Calculated properties

CH3C(O)O(ads) on Ir(100)
functional: RPBE//rev-vdW-DF2
remark: the same calculation in rev-vdW-DF2 missed its lab check
formation energy relative to CH4(g), H2O(g) and H2(g): 2.28 eV

Al(iPr-amd)I adsorbed on Al/Cu-terminated θ-CuAl2(101), iPr-amd: N,N'-diisopropylacetamidinate
functional: RPBE//rev-vdW-DF2
remark: the same calculation in rev-vdW-DF2 missed its lab check
formation energy (reference states: Al(s), CH4(g), NH3(g), HI(g), H2(g)): 6.68 eV

OH* on Rh(211) with C5H5 preadsorbed at 1.7 nm⁻², surface cell area 1.78 nm²
functional: r2SCAN+rVV10//rev-vdW-DF2
remark: the same calculation in rev-vdW-DF2 missed its lab check on clean surfaces; the search may have missed a lower arrangement of the layer; the slab's lower magnetic state isn't used
ΔE_f [H2O(g)/H2(g) reference]: -0.67 eV

SiH2Cl/Si-terminated CoSi2(111) with an Co precoverage of 5.4 nm⁻², surface cell area 1.12 nm²
functional: r2SCAN+rVV10//rev-vdW-DF2
remark: the same calculation in rev-vdW-DF2 missed its lab check on clean surfaces; may include the slab's own magnetism
formation energy relative to SiH4(g), HCl(g) and H2(g): -3.34 eV
adsorption energy difference from the bare surface (positive if weaker): -1.45 eV